Q: What does r²SCAN give for rhombohedral N₂Zr₃ [R-3c]?
A: The net spin moment is 0.00 μ_B/atom.